{"compound": "TaNiB", "space_group": "Cmcm", "system": "(001) surface, 9.1 Å film", "method": "WC", "remark": "doubtful", "mean density of states in a window of roughly ±0.2 eV centred on EF [states/eV per atom]": 0.642}
{"compound": "CuScGe(101̄0) surface", "space_group": "P6̄2m, #189", "system": "22.3-Å-thick slab", "method": "r²SCAN+SOC", "mean density of states in a window of roughly ±0.2 eV centred on EF [states/eV per atom]": 0.214}
{"compound": "Mn5Ge", "system": "(100) film, about 7 Å thick, with Cu for the outermost Mn", "method": "r²SCAN", "mean density of states in a window of roughly ±0.2 eV centred on EF [states/eV per atom]": 0.718, "spin polarization around the Fermi energy [%]": -14.40, "maximum site-projected spin moment [μ_B]": 3.961}
{"compound": "Fe₄Mn(0001) surface", "space_group": "R3̄m, #166", "system": "12.1-Å-thick slab", "method": "r²SCAN", "mean density of states in a window of roughly ±0.2 eV centred on EF [states/eV per atom]": 0.870, "spin polarization around the Fermi energy [%]": -74.35, "maximum site-projected spin moment [μ_B]": 3.428}
{"compound": "CoTi₃S₆(112̄0) surface", "space_group": "R3̄, #148", "system": "11.5-Å-thick slab", "method": "GGA-PBEsol", "mean density of states in a window of roughly ±0.2 eV centred on EF [states/eV per atom]": 0.491}
{"compound": "Sn₃Au₂(101̄1) surface", "space_group": "R3̄c, #167", "system": "11.7-Å-thick slab", "method": "LDA", "mean density of states in a window of roughly ±0.2 eV centred on EF [states/eV per atom]": 0.467}
{"compound": "ScZr4Co5", "space_group": "P4/mmm", "system": "(110) surface, 8.9 Å film", "method": "GGA-PBEsol", "mean density of states in a window of roughly ±0.2 eV centred on EF [states/eV per atom]": 0.721, "maximum site-projected spin moment [μ_B]": 0.000}
{"compound": "CaPd2In7", "space_group": "I4/mmm", "method": "HSE12", "mean density of states in a window of roughly ±0.2 eV centred on EF [states/eV per atom]": 0.295}
{"compound": "Ni₂MgP₂(100) surface", "space_group": "I4/mmm, #139", "system": "9.6-Å-thick slab", "method": "HSE", "remark": "doubtful", "mean density of states in a window of roughly ±0.2 eV centred on EF [states/eV per atom]": 0.326}
{"compound": "Ag₃Au₂Pd₂(110) surface", "space_group": "C2/m, #12", "system": "7.3-Å-thick slab", "method": "r²SCAN", "mean density of states in a window of roughly ±0.2 eV centred on EF [states/eV per atom]": 0.331}
{"compound": "Mo₆W₃V₂Nb(010) surface", "space_group": "Cmmm, #65", "system": "14.0-Å-thick slab", "method": "r²SCAN+SOC", "mean density of states in a window of roughly ±0.2 eV centred on EF [states/eV per atom]": 0.763}
{"compound": "AgBaSb", "system": "(100)-cut slab, slab thickness of about 7 Å, indexed in the ordered cell, Ag atoms nearest the surface replaced with Cu", "method": "HSE", "remark": "doubtful: the cells may be in different spin or electronic states, so their differences needn't come from the stated change", "mean density of states in a window of roughly ±0.2 eV centred on EF [states/eV per atom]": 0.357}
{"compound": "Ga₄Zn₂Ag₅(100) surface", "space_group": "C2/m, #12", "system": "9.2-Å-thick slab", "method": "BEEF-vdW", "mean density of states in a window of roughly ±0.2 eV centred on EF [states/eV per atom]": 0.386}
{"compound": "CaLi₂Ge(110) surface", "space_group": "Fm3̄m, #225", "system": "11.6-Å-thick slab", "method": "LDA", "mean density of states in a window of roughly ±0.2 eV centred on EF [states/eV per atom]": 0.260}
{"compound": "Ga₂PdIrLa(100) surface", "space_group": "P4/nmm, #129", "system": "8.5-Å-thick slab", "method": "MS0", "mean density of states in a window of roughly ±0.2 eV centred on EF [states/eV per atom]": 0.595}
{"compound": "YWO4", "space_group": "Cmmm", "system": "(010) surface, 3.4 Å film", "method": "GGA-PBEsol", "mean density of states in a window of roughly ±0.2 eV centred on EF [states/eV per atom]": 0.579}
{"compound": "Ru₃Nb(0001) surface", "space_group": "P6₃/mmc, #194", "system": "8.7-Å-thick slab", "method": "rev-vdW-DF2", "mean density of states in a window of roughly ±0.2 eV centred on EF [states/eV per atom]": 0.975}
{"compound": "Cu₃Ag", "space_group": "P4/nmm, #129", "method": "LDA", "mean density of states in a window of roughly ±0.2 eV centred on EF [states/eV per atom]": 0.287}
{"compound": "PtNi4Cu4", "space_group": "I4/mmm", "system": "(100) surface, 3.8 Å film", "method": "PBEsol+SOC", "mean density of states in a window of roughly ±0.2 eV centred on EF [states/eV per atom]": 1.001, "maximum site-projected spin moment [μ_B]": 0.683, "largest absolute orbital contribution to an atom's magnetic moment [μ_B]": 0.089}
{"compound": "Bi₃Sb₂Te₂(100) surface", "space_group": "C2/m, #12", "system": "7.2-Å-thick slab", "method": "MVS", "mean density of states in a window of roughly ±0.2 eV centred on EF [states/eV per atom]": 0.550}
{"compound": "Zr₂CSi(100) surface", "space_group": "Pmn2₁, #31", "system": "8.0-Å-thick slab", "method": "r²SCAN", "mean density of states in a window of roughly ±0.2 eV centred on EF [states/eV per atom]": 0.347}
{"compound": "Ni5Ga4Al", "space_group": "P4/mmm", "system": "(110) surface, 8.2 Å film", "method": "vdW-DF2", "remark": "doubtful", "mean density of states in a window of roughly ±0.2 eV centred on EF [states/eV per atom]": 0.557}
{"compound": "InAuLa", "system": "(001)-cut slab, slab thickness of about 12 Å, indexed in the ordered cell, La atoms nearest the surface replaced with Sr", "method": "PBEsol+D4", "mean density of states in a window of roughly ±0.2 eV centred on EF [states/eV per atom]": 0.737}
{"compound": "Au₂GeSb(112̄0) surface", "space_group": "R3̄m, #166", "system": "5.9-Å-thick slab", "method": "HSE", "mean density of states in a window of roughly ±0.2 eV centred on EF [states/eV per atom]": 0.460}